Relaxed structures from a DFT study of the reaction O-H* + InEt3 → O-InEt2* + C2H6 (first ligand exchange) on α-cristobalite SiO2(101) with 4.9 single silanols per nm²

They can include metastable forms, forms that only their symmetry keeps from distorting, and reference structures, such as a clean host or a free molecule. Many lattices were held, and may come from another functional. Learned potentials proposed many of the starting structures, and made any amorphous part.

A slab (6 C, 31 H, 1 In, 64 O and 32 Si atoms), relaxed in r2SCAN+rVV10 with the first 40 atoms held:
134
Lattice="12.8567 0 0 -2.0524 12.6918 0 0 0 25" pbc="T T F"
H 7.08 2.814 6
H 3.353 5.987 6
H -0.375 9.16 6
H 8.755 12.333 6
H 1.73 0.184 6.474
H 10.859 3.357 6.474
H 7.132 6.53 6.474
H 3.405 9.703 6.474
O 5.86 1.102 7.332
O 2.133 4.275 7.332
O 11.262 7.448 7.332
O 7.535 10.621 7.332
Si 6.589 2.542 7.355
Si 2.862 5.715 7.355
Si -0.866 8.888 7.355
Si 8.264 12.061 7.355
Si 2.254 0.294 7.843
O 9.266 0.518 7.774
Si 11.383 3.467 7.843
O 5.539 3.691 7.774
Si 7.656 6.64 7.843
O 1.812 6.864 7.774
Si 3.929 9.813 7.843
O 10.942 10.037 7.774
O 0 2.816 7.898
O 9.129 5.989 7.898
O 5.402 9.162 7.898
O 1.675 12.335 7.898
Si 5.232 0.017 8.345
O 2.383 1.84 8.29
Si 1.505 3.19 8.345
O 11.512 5.013 8.29
Si 10.634 6.363 8.345
O 7.785 8.186 8.29
Si 6.907 9.536 8.345
O 4.058 11.358 8.29
O 7.806 2.577 8.414
O 4.078 5.75 8.414
O 0.351 8.923 8.414
O 9.48 12.096 8.414
Si 9.108 1.721 8.852
O 10.41 2.676 8.866
Si 5.378 4.893 8.857
O 6.682 5.847 8.866
Si 1.651 8.067 8.856
O 2.955 9.022 8.867
Si 10.775 11.237 8.851
O -0.773 12.188 8.868
O 5.249 0.631 9.838
O 1.527 3.822 9.83
O 10.652 7.003 9.825
O 6.943 10.184 9.817
O 10.528 10.659 10.337
O 8.924 1.149 10.351
O 5.183 4.339 10.364
O 1.461 7.515 10.365
O 0.097 2.134 11.248
O 9.213 5.311 11.227
O 5.483 8.482 11.189
Si 6.257 9.906 11.242
Si 4.579 0.392 11.284
Si 0.862 3.563 11.273
Si 9.981 6.739 11.264
O 1.704 11.689 11.272
O 3.591 1.622 11.616
O -0.166 4.763 11.61
O 8.947 7.932 11.607
O 5.209 11.093 11.563
Si 9.401 1.343 11.888
Si 5.657 4.539 11.903
Si 1.919 7.708 11.909
Si 11.03 10.833 11.866
O -0.359 10.183 12.025
O 10.875 0.742 12.136
O 7.131 3.931 12.134
O 3.402 7.12 12.149
O 9.492 2.902 12.297
O 5.767 6.101 12.308
O 2.014 9.267 12.338
O -1.675 12.391 12.267
O 5.75 0.384 12.406
Si 12.427 1.093 12.386
O 2.021 3.595 12.403
Si 8.679 4.294 12.383
O 11.144 6.763 12.389
Si 4.952 7.491 12.367
O 7.402 9.935 12.381
Si 1.152 10.633 12.374
Si -0.397 5.894 12.75
Si 5.032 12.219 12.712
O 8.351 0.517 12.801
Si 3.347 2.741 12.766
O 4.611 3.746 12.847
O 0.878 6.888 12.838
Si 8.715 9.061 12.75
O 9.992 10.051 12.832
O -0.197 1.77 13.849
O 8.907 5.014 13.828
O 5.19 8.26 13.792
O 1.286 11.395 13.804
H 4.925 10.472 14.113
O 4.825 11.438 14.138
H 0.707 1.718 14.193
O 2.999 2.022 14.183
H 9.802 4.946 14.192
O -0.756 5.182 14.17
H 6.09 8.209 14.151
O 8.343 8.345 14.164
H 6.609 2.008 14.323
H 8.702 7.463 14.325
H 3.453 1.196 14.391
H -0.355 4.325 14.356
H 1.509 10.889 14.595
H 7.48 11.859 14.946
H 2.973 9.482 15.002
H 8.093 2.088 15.263
C 7.015 2.277 15.302
H 6.88 3.362 15.403
C 7.691 11.803 16.019
C 2.828 9.411 16.088
H 8.652 11.284 16.129
H 1.915 8.821 16.249
H 9.892 0.139 16.364
C 6.336 1.504 16.433
H 5.256 1.696 16.425
H 3.663 8.804 16.449
H 6.488 10.056 16.479
H 1.915 11.366 16.474
In 4.596 12.023 16.507
C 2.792 10.776 16.779
C 6.567 11.106 16.789
H 6.693 1.877 17.401
H 2.66 10.631 17.858
H 6.798 11.08 17.86

A slab (6 C, 31 H, 1 In, 64 O and 32 Si atoms), relaxed in r2SCAN+rVV10 with the first 40 atoms held:
134
Lattice="12.8567 0 0 -2.0524 12.6918 0 0 0 25" pbc="T T F"
H 7.08 2.814 6
H 3.353 5.987 6
H -0.375 9.16 6
H 8.755 12.333 6
H 1.73 0.184 6.474
H 10.859 3.357 6.474
H 7.132 6.53 6.474
H 3.405 9.703 6.474
O 5.86 1.102 7.332
O 2.133 4.275 7.332
O 11.262 7.448 7.332
O 7.535 10.621 7.332
Si 6.589 2.542 7.355
Si 2.862 5.715 7.355
Si -0.866 8.888 7.355
Si 8.264 12.061 7.355
Si 2.254 0.294 7.843
O 9.266 0.518 7.774
Si 11.383 3.467 7.843
O 5.539 3.691 7.774
Si 7.656 6.64 7.843
O 1.812 6.864 7.774
Si 3.929 9.813 7.843
O 10.942 10.037 7.774
O 0 2.816 7.898
O 9.129 5.989 7.898
O 5.402 9.162 7.898
O 1.675 12.335 7.898
Si 5.232 0.017 8.345
O 2.383 1.84 8.29
Si 1.505 3.19 8.345
O 11.512 5.013 8.29
Si 10.634 6.363 8.345
O 7.785 8.186 8.29
Si 6.907 9.536 8.345
O 4.058 11.358 8.29
O 7.806 2.577 8.414
O 4.078 5.75 8.414
O 0.351 8.923 8.414
O 9.48 12.096 8.414
Si 9.106 1.719 8.854
O 10.407 2.675 8.867
Si 5.377 4.891 8.859
O 6.681 5.846 8.867
Si 1.651 8.07 8.862
O 2.959 9.017 8.864
Si 10.778 11.238 8.852
O -0.775 12.194 8.866
O 5.281 0.647 9.825
O 1.515 3.832 9.824
O 10.646 6.994 9.83
O 6.941 10.18 9.821
O 10.553 10.666 10.344
O 8.912 1.147 10.356
O 5.176 4.327 10.363
O 1.458 7.555 10.385
Si 4.555 0.384 11.237
O 0.013 2.192 11.233
O 9.158 5.344 11.245
O 5.466 8.489 11.194
Si 6.241 9.913 11.24
O 1.708 11.671 11.18
Si 0.828 3.595 11.26
Si 9.957 6.757 11.263
O 3.555 1.621 11.515
O -0.165 4.825 11.591
O 8.943 7.974 11.585
O 5.208 11.115 11.557
Si 9.357 1.359 11.9
Si 5.605 4.519 11.916
Si 1.886 7.786 11.935
Si 11.033 10.884 11.876
O -0.361 10.268 12.105
O 10.827 0.766 12.181
O 7.087 3.943 12.185
O 3.363 7.184 12.202
O -1.71 12.454 12.246
O 9.448 2.923 12.287
O 5.69 6.085 12.312
O 5.705 0.394 12.39
Si 12.381 1.144 12.381
O 1.986 3.583 12.389
Si 8.638 4.315 12.395
O 11.105 6.778 12.404
Si 4.926 7.502 12.374
O 1.985 9.334 12.377
O 7.377 9.946 12.392
Si 1.162 10.744 12.425
Si 3.296 2.683 12.712
Si -0.413 5.934 12.749
Si 8.712 9.095 12.734
Si 4.985 12.235 12.701
O 8.296 0.546 12.824
O 4.559 3.695 12.842
O 9.966 10.109 12.825
O 0.836 6.953 12.851
O -0.21 1.828 13.838
O 8.89 5.014 13.849
O 5.233 8.258 13.795
O 1.362 11.574 13.77
H 3.134 0.884 14.02
H 0.711 1.786 14.142
O 2.943 1.844 14.061
H 6.146 8.181 14.117
H 5 10.486 14.097
O 4.717 11.417 14.117
H 9.805 4.983 14.166
O -0.754 5.189 14.159
O 8.368 8.367 14.153
H -0.392 4.304 14.293
H 8.738 7.488 14.303
H 5.701 1.684 14.703
H 0.074 9.028 14.799
H 2.983 8.693 14.902
H 11.174 9.081 14.887
In 2.641 11.308 15.447
C -0.77 9.147 15.484
H -0.687 11.319 15.534
H 6.912 1.041 15.812
C 5.909 1.475 15.756
C 2.89 9.203 15.863
H -0.756 8.298 16.174
C -0.71 10.474 16.229
H 3.866 1.023 16.337
H 5.944 2.443 16.268
H 1.96 8.852 16.318
C 4.856 0.561 16.379
H 5.024 9.288 16.359
C 4.084 8.9 16.766
H 4.221 7.821 16.898
H 0.18 10.538 16.867
H -1.574 10.604 16.885
H 5.078 0.384 17.436
H 3.962 9.338 17.761

A slab (6 C, 31 H, 1 In, 64 O and 32 Si atoms), relaxed in r2SCAN+rVV10 with the first 40 atoms held:
134
Lattice="12.8567 0 0 -2.0524 12.6918 0 0 0 25" pbc="T T F"
H 7.08 2.814 6
H 3.353 5.987 6
H -0.375 9.16 6
H 8.755 12.333 6
H 1.73 0.184 6.474
H 10.859 3.357 6.474
H 7.132 6.53 6.474
H 3.405 9.703 6.474
O 5.86 1.102 7.332
O 2.133 4.275 7.332
O 11.262 7.448 7.332
O 7.535 10.621 7.332
Si 6.589 2.542 7.355
Si 2.862 5.715 7.355
Si -0.866 8.888 7.355
Si 8.264 12.061 7.355
Si 2.254 0.295 7.843
O 9.267 0.518 7.774
Si 11.383 3.467 7.843
O 5.539 3.691 7.774
Si 7.656 6.64 7.843
O 1.812 6.864 7.774
Si 3.929 9.813 7.843
O 10.941 10.037 7.774
O 0 2.816 7.898
O 9.129 5.989 7.898
O 5.402 9.162 7.898
O 1.675 12.335 7.898
Si 5.232 0.017 8.345
O 2.383 1.84 8.29
Si 1.505 3.19 8.345
O 11.512 5.013 8.29
Si 10.634 6.363 8.345
O 7.785 8.186 8.29
Si 6.907 9.536 8.345
O 4.058 11.358 8.29
O 7.806 2.577 8.414
O 4.078 5.75 8.414
O 0.351 8.923 8.414
O 9.481 12.096 8.414
Si 9.101 1.718 8.85
O 10.407 2.67 8.866
Si 5.38 4.894 8.851
O 6.68 5.851 8.863
Si 1.651 8.062 8.851
O 2.95 9.023 8.866
Si 10.785 11.241 8.853
O -0.772 12.198 8.864
O 5.223 0.655 9.83
O 1.54 3.829 9.822
O 10.636 7.003 9.829
O 6.937 10.183 9.82
O 8.859 1.131 10.335
O 5.205 4.321 10.35
O 1.457 7.454 10.336
O 10.637 10.677 10.362
O 0.009 2.223 11.224
O 5.422 8.547 11.208
Si 6.232 9.948 11.245
Si 4.561 0.468 11.286
Si 0.845 3.612 11.257
O 9.192 5.36 11.278
Si 9.977 6.777 11.284
O 1.703 11.75 11.309
O -0.154 4.846 11.548
O 3.576 1.694 11.629
O 8.975 8 11.627
O 5.222 11.17 11.553
Si 9.364 1.338 11.859
Si 5.677 4.566 11.881
Si 1.925 7.686 11.869
Si 11.058 10.931 11.907
O 10.834 0.705 12.033
O 3.4 7.094 12.137
O 9.501 2.903 12.223
O 7.133 3.934 12.157
O 5.807 6.14 12.222
O 2.032 9.269 12.171
Si 12.349 1.17 12.344
O -0.34 10.323 12.259
O -1.688 12.502 12.263
O 5.739 0.466 12.399
O 1.985 3.622 12.402
Si 8.688 4.29 12.397
O 11.146 6.798 12.405
Si 4.944 7.496 12.355
O 7.37 9.951 12.394
Si 1.229 10.644 12.391
Si -0.39 5.922 12.739
Si 4.998 12.269 12.723
O 8.331 0.556 12.837
Si 3.337 2.821 12.783
O 4.599 3.833 12.833
O 0.874 6.932 12.839
Si 8.722 9.138 12.755
O 9.972 10.161 12.822
O 12.505 1.916 13.781
O 5.173 8.192 13.813
O 8.93 4.904 13.88
O 1.582 11.202 13.898
O -0.716 5.135 14.126
H 2.534 11.301 14.091
O 4.612 11.502 14.113
O 3.049 2.17 14.231
H -0.369 4.236 14.215
H 9.847 4.914 14.189
H 6.064 8.106 14.183
O 8.387 8.483 14.205
H 5.003 10.633 14.272
H 0.125 1.43 14.475
H -1.402 8.746 14.512
H 9.03 7.883 14.598
H -0.869 12.638 14.625
H 3.752 1.754 14.742
H 10.143 11.031 15.299
H 5.021 0.509 15.443
H 0.938 8.378 15.404
H 11.515 7.297 15.527
C -1.226 8.39 15.532
H 9.59 12.666 15.644
C -1.07 12.415 15.68
C 10.355 11.919 15.899
C 0.154 8.813 16.036
In 0.537 10.969 16.113
H 1.188 0.641 16.246
H 10.831 8.803 16.157
C 4.803 0.488 16.52
H 3.995 1.199 16.728
H 3.21 11.076 16.763
H 10.182 11.646 16.944
H 5.704 0.879 17.008
H 0.333 8.415 17.041
C 2.389 11.769 16.982
H 2.273 11.755 18.072

A slab (6 C, 31 H, 1 In, 64 O and 32 Si atoms), relaxed in r2SCAN+rVV10 with the first 40 atoms held:
134
Lattice="12.8567 0 0 -2.0524 12.6918 0 0 0 25" pbc="T T F"
H 7.08 2.814 6
H 3.353 5.987 6
H -0.375 9.16 6
H 8.755 12.333 6
H 1.73 0.184 6.474
H 10.859 3.357 6.474
H 7.132 6.53 6.474
H 3.405 9.703 6.474
O 5.86 1.102 7.332
O 2.133 4.275 7.332
O 11.262 7.448 7.332
O 7.535 10.621 7.332
Si 6.589 2.542 7.355
Si 2.862 5.715 7.355
Si -0.866 8.888 7.355
Si 8.264 12.061 7.355
Si 2.254 0.295 7.843
O 9.267 0.518 7.774
Si 11.383 3.467 7.843
O 5.539 3.691 7.774
Si 7.656 6.64 7.843
O 1.812 6.864 7.774
Si 3.929 9.813 7.843
O 10.941 10.037 7.774
O 0 2.816 7.898
O 9.129 5.989 7.898
O 5.402 9.162 7.898
O 1.675 12.335 7.898
Si 5.232 0.017 8.345
O 2.383 1.84 8.29
Si 1.505 3.19 8.345
O 11.512 5.013 8.29
Si 10.634 6.363 8.345
O 7.785 8.186 8.29
Si 6.907 9.536 8.345
O 4.058 11.358 8.29
O 7.806 2.577 8.414
O 4.078 5.75 8.414
O 0.351 8.923 8.414
O 9.481 12.096 8.414
Si 9.106 1.72 8.85
O 10.409 2.673 8.865
Si 5.38 4.895 8.853
O 6.682 5.849 8.864
Si 1.65 8.066 8.857
O 2.955 9.02 8.866
Si 10.774 11.238 8.852
O -0.773 12.187 8.867
O 5.252 0.623 9.842
O 1.534 3.796 9.842
O 10.664 7.013 9.818
O 6.947 10.181 9.818
O 8.899 1.151 10.347
O 10.519 10.677 10.344
O 5.197 4.34 10.361
O 1.452 7.506 10.361
O 0.09 2.098 11.247
O 9.246 5.295 11.2
O 5.485 8.483 11.184
Si 6.27 9.899 11.245
Si 4.588 0.368 11.288
Si 0.874 3.518 11.285
Si 10.002 6.729 11.256
O 1.703 11.672 11.272
O 3.605 1.603 11.629
O -0.145 4.724 11.626
O 8.959 7.908 11.609
O 5.233 11.094 11.572
Si 9.389 1.341 11.879
Si 5.686 4.549 11.892
Si 1.921 7.695 11.902
Si 11.029 10.819 11.873
O -0.36 10.171 11.998
O 10.853 0.7 12.087
O 7.16 3.941 12.126
O 3.407 7.101 12.113
O 9.519 2.897 12.29
O 5.786 6.11 12.3
O 2.012 9.251 12.33
O -1.682 12.373 12.318
O 5.745 0.332 12.422
Si 12.394 1.067 12.378
O 2.023 3.511 12.428
Si 8.712 4.295 12.368
O 11.171 6.746 12.373
Si 4.948 7.488 12.356
O 7.417 9.911 12.381
Si 1.148 10.614 12.379
Si 5.05 12.204 12.732
O 8.325 0.558 12.812
Si 3.394 2.728 12.78
O 4.638 3.757 12.836
Si -0.38 5.869 12.75
O 0.897 6.856 12.834
Si 8.724 9.033 12.755
O 9.999 10.024 12.835
O 12.563 1.782 13.835
O 8.952 5.03 13.804
O 5.146 8.253 13.787
O 1.291 11.232 13.869
H 1.1 12.165 14.02
H 4.785 10.468 14.14
O 3.175 2.003 14.222
H 9.854 4.975 14.156
O -0.758 5.166 14.171
H 6.038 8.221 14.165
O 8.354 8.311 14.166
O 4.943 11.426 14.171
H 0.509 1.586 14.33
H -0.386 4.294 14.346
H 8.688 7.417 14.31
H 5.679 1.313 14.717
H 7.708 11.876 14.731
H 3.948 1.98 14.811
H 7.883 2.504 14.838
H 6.593 3.665 15.142
H 9.948 0.797 15.402
C 7.073 2.757 15.529
C 7.953 12.423 15.647
C 6.109 1.586 15.69
H 9.004 12.202 15.878
H 4.217 9.114 16.227
H 5.278 1.847 16.363
In 4.881 12.364 16.439
H 7.545 3.025 16.479
H 2.526 10.987 16.491
C 7.021 12.049 16.799
H 7.14 10.989 17.053
C 3.913 9.483 17.213
C 3.397 10.92 17.152
H 3.156 8.781 17.584
H 7.293 12.606 17.703
H 4.785 9.391 17.869
H 3.054 11.244 18.141

A slab (6 C, 31 H, 1 In, 64 O and 32 Si atoms), relaxed in r2SCAN+rVV10 with the first 40 atoms held:
134
Lattice="12.8567 0 0 -2.0524 12.6918 0 0 0 25" pbc="T T F"
H 7.08 2.814 6
H 3.353 5.987 6
H -0.375 9.16 6
H 8.755 12.333 6
H 1.73 0.184 6.474
H 10.859 3.357 6.474
H 7.132 6.53 6.474
H 3.405 9.703 6.474
O 5.86 1.102 7.332
O 2.133 4.275 7.332
O 11.262 7.448 7.332
O 7.535 10.621 7.332
Si 6.589 2.542 7.355
Si 2.862 5.715 7.355
Si -0.866 8.888 7.355
Si 8.264 12.061 7.355
Si 2.254 0.295 7.843
O 9.267 0.518 7.774
Si 11.383 3.467 7.843
O 5.539 3.691 7.774
Si 7.656 6.64 7.843
O 1.812 6.864 7.774
Si 3.929 9.813 7.843
O 10.941 10.037 7.774
O 0 2.816 7.898
O 9.129 5.989 7.898
O 5.402 9.162 7.898
O 1.675 12.335 7.898
Si 5.232 0.017 8.345
O 2.383 1.84 8.29
Si 1.505 3.19 8.345
O 11.512 5.013 8.29
Si 10.634 6.363 8.345
O 7.785 8.186 8.29
Si 6.907 9.536 8.345
O 4.058 11.358 8.29
O 7.806 2.577 8.414
O 4.078 5.75 8.414
O 0.351 8.923 8.414
O 9.481 12.096 8.414
Si 1.652 8.063 8.848
Si 9.106 1.718 8.855
O 10.407 2.675 8.865
Si 5.379 4.893 8.853
O 6.681 5.85 8.864
O 2.95 9.024 8.866
Si 10.784 11.239 8.852
O -0.773 12.197 8.864
O 5.215 0.656 9.83
O 1.513 3.847 9.815
O 10.637 7.009 9.825
O 6.927 10.19 9.817
O 1.465 7.447 10.33
O 8.918 1.134 10.352
O 5.196 4.321 10.353
O 10.624 10.662 10.353
O 0.042 2.206 11.24
O 5.412 8.562 11.212
Si 6.222 9.965 11.246
Si 4.554 0.478 11.289
Si 0.823 3.626 11.25
O 9.175 5.373 11.264
Si 9.959 6.791 11.27
O 1.693 11.764 11.328
O 3.566 1.709 11.624
O -0.199 4.836 11.567
O 8.947 8.008 11.597
O 5.217 11.191 11.555
Si 9.385 1.362 11.889
Si 5.667 4.573 11.885
Si 1.927 7.691 11.862
Si 11.056 10.903 11.897
O 10.857 0.762 12.156
O 9.495 2.933 12.237
O 7.123 3.945 12.164
O 5.798 6.148 12.217
O 3.398 7.099 12.15
O 2.039 9.275 12.153
O -0.341 10.287 12.224
O -1.671 12.474 12.241
O 5.736 0.492 12.395
Si 12.403 1.157 12.382
O 1.983 3.673 12.374
Si 8.675 4.315 12.395
O 11.121 6.823 12.399
Si 4.943 7.509 12.362
O 7.367 9.975 12.388
Si 1.218 10.637 12.392
Si -0.417 5.946 12.732
Si 8.705 9.136 12.739
Si 4.993 12.293 12.724
O 8.329 0.577 12.838
Si 3.317 2.846 12.76
O 4.593 3.833 12.844
O 0.86 6.937 12.815
O 9.967 10.141 12.812
O -0.212 1.834 13.843
O 5.193 8.201 13.815
O 8.919 4.956 13.868
O 1.551 11.177 13.91
O -0.763 5.214 14.145
H 2.504 11.292 14.088
O 4.597 11.537 14.117
H 0.692 1.784 14.191
O 2.926 2.197 14.193
H 9.833 4.943 14.188
H 6.095 8.136 14.163
O 8.349 8.45 14.17
H -0.343 4.366 14.331
H 4.995 10.677 14.301
H 8.912 7.741 14.498
H 2.358 8.21 14.7
H 3.575 1.751 14.751
H -1.217 9.404 14.833
H 10.762 11.789 15.105
H 4.77 0.5 15.515
H 9.552 10.627 15.638
C 2.39 8.033 15.778
C -1.235 9.905 15.808
C 10.561 11.005 15.844
H 3.241 7.365 15.959
H 1.478 7.483 16.032
H 2.262 0.655 16.249
In 0.771 10.666 16.241
H 3.407 9.891 16.269
C 4.423 0.657 16.548
H -1.46 9.124 16.545
C 2.494 9.348 16.548
C 3.024 0.091 16.798
H 4.503 1.732 16.765
H 10.529 11.5 16.82
H 5.176 0.16 17.166
H 2.583 9.16 17.624
H 2.765 0.202 17.857

A slab (6 C, 31 H, 1 In, 64 O and 32 Si atoms), relaxed in r2SCAN+rVV10 with the first 40 atoms held:
134
Lattice="12.8567 0 0 -2.0524 12.6918 0 0 0 25" pbc="T T F"
H 7.08 2.814 6
H 3.353 5.987 6
H -0.375 9.16 6
H 8.755 12.333 6
H 1.73 0.184 6.474
H 10.859 3.357 6.474
H 7.132 6.53 6.474
H 3.405 9.703 6.474
O 5.86 1.102 7.332
O 2.133 4.275 7.332
O 11.262 7.448 7.332
O 7.535 10.621 7.332
Si 6.589 2.542 7.355
Si 2.862 5.715 7.355
Si -0.866 8.888 7.355
Si 8.264 12.061 7.355
Si 2.254 0.294 7.843
O 9.266 0.518 7.774
Si 11.383 3.467 7.843
O 5.539 3.691 7.774
Si 7.656 6.64 7.843
O 1.812 6.864 7.774
Si 3.929 9.813 7.843
O 10.942 10.037 7.774
O 0 2.816 7.898
O 9.129 5.989 7.898
O 5.402 9.162 7.898
O 1.675 12.335 7.898
Si 5.232 0.017 8.345
O 2.383 1.84 8.29
Si 1.505 3.19 8.345
O 11.512 5.013 8.29
Si 10.634 6.363 8.345
O 7.785 8.186 8.29
Si 6.907 9.536 8.345
O 4.058 11.358 8.29
O 7.806 2.577 8.414
O 4.078 5.75 8.414
O 0.351 8.923 8.414
O 9.48 12.096 8.414
Si 9.1 1.717 8.85
Si 5.381 4.894 8.85
Si 1.651 8.062 8.85
O 10.407 2.668 8.867
O 6.68 5.853 8.865
O 2.951 9.023 8.867
Si 10.785 11.241 8.853
O -0.772 12.199 8.865
O 5.226 0.66 9.828
O 1.539 3.826 9.825
O 10.635 7.004 9.829
O 6.94 10.184 9.82
O 8.852 1.126 10.331
O 5.209 4.318 10.347
O 1.462 7.451 10.334
O 10.64 10.674 10.362
O 5.424 8.555 11.212
Si 6.238 9.953 11.248
Si 4.568 0.479 11.286
O 0.008 2.241 11.252
Si 0.852 3.622 11.267
O 9.202 5.375 11.302
Si 9.985 6.792 11.29
O 1.706 11.763 11.311
O 3.586 1.706 11.631
O -0.136 4.865 11.561
O 8.991 8.022 11.631
O 5.231 11.179 11.554
Si 9.373 1.336 11.849
Si 5.693 4.568 11.874
Si 1.941 7.692 11.862
Si 11.07 10.938 11.903
O 10.84 0.689 12.006
O 7.146 3.93 12.15
O 3.411 7.092 12.133
O 2.052 9.278 12.149
O 9.519 2.902 12.204
O 5.825 6.144 12.205
O -0.331 10.317 12.25
O -1.666 12.509 12.248
Si 12.349 1.162 12.346
O 5.748 0.476 12.396
O 1.997 3.631 12.408
Si 8.7 4.283 12.402
O 11.162 6.82 12.402
Si 4.957 7.494 12.353
O 7.373 9.953 12.399
Si 1.238 10.644 12.381
Si -0.377 5.947 12.744
Si 5.007 12.28 12.721
O 8.343 0.564 12.838
Si 3.353 2.835 12.784
O 4.614 3.847 12.832
O 0.889 6.955 12.844
Si 8.734 9.157 12.763
O 9.978 10.19 12.829
O 12.475 1.867 13.803
O 5.184 8.173 13.818
O 8.926 4.865 13.898
O 1.59 11.184 13.896
O -0.71 5.182 14.141
H 2.542 11.291 14.087
O 4.614 11.52 14.115
O 3.084 2.191 14.239
H 9.842 4.913 14.205
H 6.071 8.077 14.193
O 8.414 8.506 14.216
H -0.322 4.306 14.274
H 5.033 10.67 14.299
H -1.418 8.762 14.424
H 0.026 1.321 14.497
H 3.8 1.786 14.74
H 9.127 8.057 14.684
H 1.501 0.409 14.988
H -1.881 11.923 15.134
H 0.83 8.273 15.421
H 5 0.474 15.478
H 11.297 7.385 15.527
C -1.331 8.46 15.472
C -1.054 12.404 15.671
C 0.061 8.776 16.018
H 10.746 8.997 16.026
In 0.522 10.915 16.073
C 4.741 0.461 16.546
H 3.913 1.16 16.713
H 12.616 1.204 16.739
H 3.168 11.056 16.818
C 0.507 0.422 16.935
H 0.172 8.391 17.038
C 2.331 11.739 17.007
H 5.614 0.871 17.068
H 1.331 0.904 17.47
H 10.843 12.414 17.634
H 2.181 11.729 18.093

A slab (16 H, 64 O and 32 Si atoms), relaxed in r2SCAN+rVV10 with the first 40 atoms held:
112
Lattice="12.8567 0 0 -2.0524 12.6918 0 0 0 25" pbc="T T F"
H 7.08 2.814 6
H 3.353 5.987 6
H -0.375 9.16 6
H 8.755 12.333 6
H 1.73 0.184 6.474
H 10.859 3.357 6.474
H 7.132 6.53 6.474
H 3.405 9.703 6.474
O 5.86 1.102 7.332
O 2.133 4.275 7.332
O 11.262 7.448 7.332
O 7.535 10.621 7.332
Si 6.589 2.542 7.355
Si 2.862 5.715 7.355
Si -0.866 8.888 7.355
Si 8.264 12.061 7.355
Si 2.254 0.294 7.843
O 9.266 0.518 7.774
Si 11.383 3.467 7.843
O 5.539 3.691 7.774
Si 7.656 6.64 7.843
O 1.812 6.864 7.774
Si 3.929 9.813 7.843
O 10.942 10.037 7.774
O 0 2.816 7.898
O 9.129 5.989 7.898
O 5.402 9.162 7.898
O 1.675 12.335 7.898
Si 5.232 0.017 8.345
O 2.383 1.84 8.29
Si 1.505 3.19 8.345
O 11.512 5.013 8.29
Si 10.634 6.363 8.345
O 7.785 8.186 8.29
Si 6.907 9.536 8.345
O 4.058 11.358 8.29
O 7.806 2.577 8.414
O 4.078 5.75 8.414
O 0.351 8.923 8.414
O 9.48 12.096 8.414
Si 9.106 1.719 8.85
O 10.41 2.674 8.866
Si 5.38 4.893 8.851
O 6.681 5.85 8.866
Si 1.65 8.066 8.857
O 2.954 9.02 8.867
Si 10.777 11.239 8.851
O -0.772 12.19 8.868
O 5.264 0.635 9.835
O 1.548 3.812 9.834
O 10.67 7.012 9.819
O 6.911 10.178 9.826
O 8.907 1.144 10.344
O 5.201 4.31 10.349
O 10.54 10.682 10.348
O 1.447 7.5 10.358
O 0.11 2.106 11.225
O 9.224 5.327 11.21
Si 4.617 0.379 11.286
Si 0.884 3.53 11.273
Si 10.005 6.746 11.26
O 5.479 8.52 11.269
Si 6.265 9.937 11.284
O 1.759 11.666 11.277
O 3.592 1.592 11.611
O -0.142 4.727 11.617
O 8.983 7.941 11.611
O 5.255 11.144 11.645
Si 9.412 1.354 11.867
Si 5.7 4.534 11.873
Si 1.933 7.674 11.896
Si 11.06 10.835 11.873
O -0.326 10.195 12.01
O 10.877 0.708 12.074
O 7.168 3.914 12.124
O 3.41 7.06 12.096
O 9.561 2.92 12.24
O 5.803 6.096 12.249
O 2.035 9.23 12.325
O -1.651 12.392 12.311
O 5.765 0.402 12.421
Si 12.415 1.079 12.358
O 2.033 3.521 12.417
Si 8.718 4.291 12.357
O 11.172 6.742 12.381
Si 4.946 7.462 12.383
O 7.45 9.946 12.383
Si 1.194 10.605 12.373
Si 3.403 2.727 12.746
Si -0.376 5.866 12.748
O 8.364 0.61 12.837
O 4.652 3.745 12.83
O 0.9 6.853 12.836
Si 8.75 9.066 12.757
O 10.034 10.05 12.843
Si 5.066 12.275 12.8
O -0.274 1.799 13.817
O 8.942 4.98 13.818
O 5.085 8.1 13.866
O 1.374 11.216 13.867
H 1.174 12.148 14.012
O 3.187 1.977 14.187
H 9.85 4.949 14.156
O -0.739 5.144 14.164
H 5.979 8.26 14.198
O 8.4 8.351 14.175
H 0.559 1.643 14.275
H -0.418 4.241 14.285
H 8.726 7.455 14.318
O 4.957 11.636 14.279
H 4.309 10.938 14.415
H 3.852 2.132 14.863
